compound	space group	functional	calculated E_g^dir [eV]
TcBr3	P-62m	DFT-HSE06	1.44